According to r²SCAN molecular dynamics, the recoil ejection of Si from the surface of β-Si$_{3}$N$_{4}$ (10$\bar{1}$0), starting from the bare surface, with 3 O in place of 2 N at 3.0 per nm² (single MD trajectory, 21.42 eV outward normal recoil of Si (2 Si-N, 2 Si-O surface bonds, depth 0.88 Å below the top atom), cell area 1.32 nm², 0 K) has a greatest force pulling the Si back of 9.72 eV/Å, a rise of the Si at the greatest force of 0.63 Å, an angle of its flight from the normal (as the Si comes clear) of 40 degrees, a kinetic energy of its lateral motion (as the Si comes clear) of 0.70 eV, a kinetic energy of the slab (as the Si comes clear) of 2.61 eV and a largest displacement in the slab (as the Si comes clear) of 1.83 Å.